Computed values

Task: estimate the DFT (r2SCAN) result for Na$_{5}$Mg$_{6}$Zn$_{4}$Al$_{5}$S$_{20}$ (I$\bar{4}$).
Answer: volume 22.0 Å³ per atom